Simulation summary

Compound, System, Method, Remark, Result
HBr/(2×1)-O/Mo(110) with half a monolayer of threefold-site O, "coverage 0.89 per nm², reacted: split into Br (on Mo) and H (on Mo), 1 Br-H bond opened", rev-vdW-DF2, -, shortest bond from adsorbate Br to surface Mo 2.64 Å
SiBr2 adsorbed on the Si-terminated Mo3Si(110) surface, -, rev-vdW-DF2, "some starts fell apart, so it may be short-lived", shortest Br–Mo bond length between adsorbate and surface 2.80 Å; nearest-neighbour distance from adsorbate Si to surface Si 2.36 Å; shortest Si–Mo bond length between adsorbate and surface 2.46 Å; longest Br-Si bond length in the adsorbate 2.39 Å